Computed values

crystal & system & functional & remark & result \\
\hline
bare Cu(111) & reaction Mo(PhEt)2 → MoC8H10* + C8H10* (Mo(PhEt)2 = bis(ethylbenzene)molybdenum), 1.48 nm² cell, gas at 10 Pa & transition-state theory on optB88-vdW//r2SCAN+rVV10 & r2SCAN+rVV10 missed its lab check on sticking probabilities; a structure isn't fully relaxed; the path was followed in a higher electronic state; the saddle may be that of another motion; with estimated vibrations & log10 kr (reverse reaction, kr in s⁻¹) at 250 °C -1.7 \\
bare Ru(0001) surface & reaction C3H8ClSi* + H2O → SiMe3Cl + OH* at a full inhibitor layer of chlorotrimethylsilane (bound by SiMe3Cl → SiC3H8Cl* + ½ H2; 2.5 per nm²), surface cell area 1.57 nm², p = 10 Pa & transition-state theory on r2SCAN+rVV10 & this method missed its lab check on layers' densities and losses; a barrierless path may exist; a higher saddle may lie on the way; other bonds change too; some of the layer's molecules broke further as it was packed & log10 kr (reverse reaction, kr in s⁻¹) at 250 °C 3.1; log10 of the fraction of impinging molecules that react at 250 °C -1.6 \\